First-principles data

When Cd on the Ga site in tetragonal MgPd2Ga intermetallic (space group P4/mmm) (1 in 8) is calculated with r2SCAN meta-GGA, the a is 4.346 Å, the unit cell dimension c is 3.195 Å, the avg. dopant–NN distance (8 neighbors) is 2.803 Å and the atomic volume change ΔΩ/Ω0 is 1.225 %. When a neutral Ca-on-Ag antisite (9-fold site) in Ca5Ag3 (space group Fmmm) (32-atom cell) is calculated with r2SCAN meta-GGA, the mean radial displacement of the defect's first coordination shell (positive outward) is 0.209 Å and the largest displacement of a host atom is 0.261 Å. When monoclinic NiAu2 intermetallic (space group C2/m) is calculated with MACE-MPA-0 (machine-learned potential), the bulk modulus K is 144 GPa. We ran DFT (PBEsol) on a neutral O vacancy (site 2 of 4) in monoclinic LuYGe2O7 (space group C2) (33-atom cell) and found that its largest displacement of a host atom is 1.209 Å. When a (10-10)-oriented surface of hexagonal Hf6GaBi2 intermetallic (space group P-62m) (13.1 Å film) is calculated with TASK, the DOS within ~0.2 eV of EF is 0.697 states/eV per atom. We ran r2SCAN meta-GGA on a neutral Ca vacancy (14-fold site) in tetragonal Ca3PdAg2 intermetallic (space group P4/mmm) (24-atom cell) and found that its mean radial displacement of the defect's first coordination shell (positive outward) is -0.153 Å and its largest displacement of a host atom is 1.605 Å. When a neutral Cl vacancy in a sheet of AgBrCl (36-atom cell) is calculated with HSEsol (remark: doubtful: the run may have ended in a false, metastable or unconverged electronic or spin state), the DOS within ~0.4 eV of EF is 0.643 states/eV per atom. We ran HSEsol on a (11-20)-oriented rhombohedral indium bismuth selenide InBiSe2 surface (space group R3m) (8.4 Å film) and found that its calculated min. direct gap is 1.839 eV. We ran AM05 on a (010)-oriented monoclinic Zn2Cd3S3Te2 surface (space group Cm) (6.3 Å film) and found that its electron affinity is 3.52 eV. When a (11-20)-oriented trigonal PtSrTeO6 surface (space group P312) (7.9 Å film) is calculated with r2SCAN meta-GGA, the surface energy γ is 1.60 J/m². When a (110)-oriented surface of tetragonal MnCo3Al4 intermetallic (space group P4/mmm) (4.0 Å film) is calculated with DFT (PBEsol) (remark: doubtful), the spin polarization P close to the Fermi level is -38.54 %. We ran MACE-MPA-0 (machine-learned potential) on triclinic Nb2Ti8C7N (space group P1) (close pair) and found that its binding energy Eb of the defect pair (negative for attraction) is -0.026 eV. When tetragonal copper thallium aluminum sulfide Cu2TlAlS4 (space group I-4) is calculated with MACE-MPA-0+D3(BJ) (machine-learned potential), the mean atomic volume is 19.9 Å³ per atom. We ran r2SCAN meta-GGA on a neutral S vacancy (next to 1 Ac, 3 Na and 2 Y) in monoclinic sodium actinium yttrium sulfide Na2AcYS4 (space group P2/m) (32-atom cell) and found that its mean radial displacement of the defect's first coordination shell (positive outward) is 0.004 Å and its largest displacement of a host atom is 0.061 Å. When a neutral Zn interstitial in Ba3ZnO4 (space group R-3c) (32-atom cell, from the pure elements) is calculated with optB88-vdW (remark: doubtful: it includes the strain energy of another functional's geometry), the defect formation enthalpy ΔHf is 2.97 eV. We ran HLE17 on a (001)-oriented cubic platinum disulfide surface (space group Fd-3m) (7.5 Å film) and found that its electron affinity is 6.84 eV.